A Sn atom (bonded to 4 Mo of the surface) of reacted SnCl4 (split into Sn (on Mo) and 4 × Cl (on Mo)) on pristine molybdenum (110) substrate (coverage 0.89 × 10¹⁴ cm⁻²) was studied in PBEsol ΔSCF on r2SCAN+rVV10 geometries (remark: not checked against measurements; other products may be lower), where its ΔEB(Sn 3d5/2) relative to Sn bound to 4 Cl in SnCl4(g), with the adsorbate-free work function φ added to the Fermi-referenced EB equals -5.79 eV.

the reaction CH2CHC* → CHCHC* + H* on Si-terminated ZrSi2(021) (axes c < a < b) was studied in harmonic transition-state theory on RPBE//rev-vdW-DF2, where its log10(kf/s⁻¹) at 200 °C equals 2.9, its log10(kf/s⁻¹) at 300 °C equals 4.7, its log10(kf/s⁻¹) at 400 °C equals 5.9 and its log10 kb (s⁻¹ per site, unit coverages) at 300 °C equals 0.3.

Within LAK + defect scattering theory, P_i in orthorhombic NiSi (nickel monosilicide) (Pnma) (remark: not checked against measurements; a host atom left its site as it relaxed) is found to have a Tr(Δρ0)/(3c) (c → 0) of 31.5 μΩ cm per at.%.

Within a collision-limit estimate on r2SCAN-D4//PBE0-D3(BJ), the gas-phase reaction GeMe3(NHiPr) → GeMe3 + NHiPr (remark: not checked against measurements) is found to have a common logarithm of an upper bound on the high-pressure-limit rate constant in s⁻¹ at 200 °C of -15.2, a common logarithm of an upper bound on the high-pressure-limit rate constant in s⁻¹ at 300 °C of -9.1 and a common logarithm of an upper bound on the high-pressure-limit rate constant in s⁻¹ at 400 °C of -4.8.